PBEsol ΔSCF on r2SCAN+rVV10 geometries predicts that a C atom (in C7H18NSi, which has no bond to the surface; bonded to 2 H, N and C; one of 2 alike) of reacted trimethyl(pyrrolidino)silane (turned into C7H18NSi (with H from the slab, with no bond to the surface)) on amorphous SiO2 with 4.1 OH groups/nm² (areal coverage of 0.69 per square nanometer) (remark: not checked against measurements; one small patch, and a learned potential made the glass; the surface is metastable, as it has a lower form; other products may be lower) has a core-level C 1s binding-energy shift (relative to C bonded to 2 H, N and C in gaseous SiMe3(NC4H8)) of 0.64 eV.

r2SCAN ΔSCF on r2SCAN+rVV10 geometries predicts that a C atom (bonded to 3 H and N; one of 6 alike) of intact adsorbed ZrCp(NMe2)3 on amorphous Si3N4 with 4.3 NH2 and 4.3 NH per nm² (coverage 0.86 per nm²) (remark: not checked against measurements; one small patch, and a learned potential made the glass; the surface is metastable, as it has a lower form; partly dissociated, with a bond stretched by over 18%; a bond of the surface opens) has a C 1s XPS peak shift on the binding-energy scale, referenced to the C site bonded to 3 H and N in the gas-phase ZrCp(NMe2)3 precursor of -0.72 eV, an initial-state part of the C 1s shift (relative to C bonded to 3 H and N in gaseous ZrCp(NMe2)3) of 0.09 eV and a final-state (screening) part of the C 1s shift (relative to C bonded to 3 H and N in gaseous ZrCp(NMe2)3) of -0.81 eV.

RPBE ΔSCF on r2SCAN+rVV10 geometries predicts that a C atom (bonded to 2 H, O and C) of intact adsorbed BuOH on Ru(0001), with a quarter layer of O in hcp hollows (2×2) (coverage 0.99 per nm²) (remark: not checked against measurements) has a core-level C 1s binding-energy shift (relative to C bonded to 2 H, O and C in gaseous BuOH, after adding the adsorbate-free surface's work function) of -0.81 eV.

HSE06 ΔSCF on r2SCAN+rVV10 geometries predicts that a C atom (in C6H18HfN3; bonded to 3 H and N; one of 6 alike) of the adsorbed product of the step Ge-H* + Hf(NMe2)4 → Ge-Hf(NMe2)3* + HNMe2 on germanium (100) surface in the 2×1 reconstruction with one hydrogen atom bonded to each dimer atom (areal coverage of 0.78 per square nanometer) (remark: not checked against measurements; the product may have lower forms) has a C 1s BE shift from C attached to 3 H and one N in TDMAHf vapor of -0.12 eV.

HSE06 ΔSCF on r2SCAN+rVV10 geometries gives a C atom (in CH3Al; bonded to 3 H and Al) of reacted AlMe3 (split into CH3Al (on O) and 2 × CH3 (on Al)) on pristine (0001) facet of α-phase Al2O3 (areal coverage of 0.73 per square nanometer) (remark: not checked against measurements; other products may be lower) a ΔEB(C 1s) relative to gaseous Me3Al (reference C bound to 3 H and Al) of -1.31 eV.

r2SCAN ΔSCF on r2SCAN+rVV10 geometries gives a C atom (bonded to 3 H and N; one of 10 alike) of intact adsorbed Ta(NMe2)5 on hydroxylated m-HfO2(-111) slab with 2.3 singly coordinated and 2.3 bridge-bonded OH groups per nm² of surface (areal coverage of 0.76 per square nanometer) (remark: not checked against measurements; at best metastable, as a reacted form is lower) a core-level C 1s binding-energy shift (relative to C bonded to 3 H and N in gaseous Ta(NMe2)5) of -0.63 eV, an initial-state part of the C 1s shift (relative to C bonded to 3 H and N in gaseous Ta(NMe2)5) of 0.14 eV and a final-state (screening) part of the C 1s shift (relative to C bonded to 3 H and N in gaseous Ta(NMe2)5) of -0.77 eV.

HSE06 ΔSCF on r2SCAN+rVV10 geometries gives a C atom (bonded to 3 F and C; one of 2 alike) of intact adsorbed hexafluoroacetylacetone (enol) on bare Si(100), with buckled dimers (p(2×2)) (coverage 0.85 per nm²) (remark: not checked against measurements; less sure, as electrons probably drifted into a level that the hole pulls down) a C 1s binding energy shift relative to gas-phase Hhfac (C bonded to 3 F and C, at 1.32, 1.34, 1.35 and 1.54 Å from its heavy neighbors) of -1.60 eV.

RPBE ΔSCF on r2SCAN+rVV10 geometries predicts that a C atom (bonded to H and 2 C, and to O of the surface) of intact adsorbed benzene on Ir(111)-(2×2) with 0.25 ML of O in fcc sites (areal coverage of 0.98 per square nanometer) (remark: not checked against measurements; a bond of the surface opens) has a core-level C 1s binding-energy shift (relative to C bonded to H and 2 C in gaseous C6H6, after adding the adsorbate-free surface's work function) of 0.66 eV.

r2SCAN ΔSCF on r2SCAN+rVV10 geometries predicts that a C atom (bonded to H and 2 C, and to Ru of the surface) of intact adsorbed Ru(EtCp)2 on bare, unpassivated (110) RuAl (areal coverage of 1.00 per square nanometer) (remark: not checked against measurements; partly dissociated, with a bond stretched by over 18%; at best metastable, as a reacted form is lower) has a C 1s core-level shift (CLS), vacuum-aligned by adding the adsorbate-free surface's work function, referenced to C bonded to H, 2 C and Ru in an isolated Ru(EtCp)2 molecule (heavy-neighbour distances 1.43, 1.43 and 2.18 Å) of -0.60 eV, an initial-state part of the C 1s shift (relative to C bonded to H, 2 C and Ru in gaseous Ru(EtCp)2, 1.43, 1.43 and 2.18 Å from its heavy neighbours, after adding the adsorbate-free surface's work function) of 1.77 eV and a final-state (screening) part of the C 1s shift (relative to C bonded to H, 2 C and Ru in gaseous Ru(EtCp)2, 1.43, 1.43 and 2.18 Å from its heavy neighbours, after adding the adsorbate-free surface's work function) of -2.37 eV.

RPBE ΔSCF on r2SCAN+rVV10 geometries gives a C atom (bonded to H and 2 C, and to Ni of the surface; one of 2 alike) of intact adsorbed MgCp2 on bare NiSi(010), in the setting Pnma, whose b is the shortest axis (coverage 0.89 per nm²) (remark: not checked against measurements; the thin slab distorts; the surface is metastable, as it has a lower form; partly dissociated, with a bond stretched by over 18%; at best metastable, as a reacted form is lower) a core-level C 1s binding-energy shift (relative to C bonded to H, 2 C and Mg in gaseous MgCp2, after adding the adsorbate-free surface's work function) of -1.15 eV.